compound & space group & system & functional & result \\
\hline
ordered Cd₀.₅Zn₀.₅Se₀.₂₅Te₀.₇₅ & P3m1 & - & Stillinger-Weber (force field) & elastic stiffness c44 20.47 GPa; Poisson's ratio (Hill) 0.311; longitudinal sound velocity vl (polycrystalline) 3.715 km/s; isotropic aggregate VS 1.947 km/s; elastic Debye temperature θD 209.9 K \\
O₈PbSrV₂ & P-3 & - & r2SCAN & average volume per atom 15.7 A^3/atom \\
Ni₄ScZn & F-43m & (001) plane strained biaxially by +1.5% & MACE-MPA-0 (machine-learned potential) & strain energy per atom 3.409 meV per atom; average in-plane normal stress (+ tensile, − compressive) 2.761 GPa \\
ordered Al₀.₅Ga₀.₅P₀.₇₅As₀.₂₅ & P3m1 & - & CAM-B3LYP & calculated Eg^dir 4.954 eV; median optical transition energy E_med 8.238 eV \\